Calculated properties

* hexagonal Pt2Si3 (P63/mmc, No. 194), (0001)-oriented surface, 6.1 Å slab: DFT-PBEsol (remark: doubtful) near-Fermi-level density of states (DOS, window half-width ≈ 0.2 eV) 0.359 states/eV per atom
* orthorhombic Si4TaTi (F222, No. 22): rSCAN calculated VBM–CBM gap 0.00 eV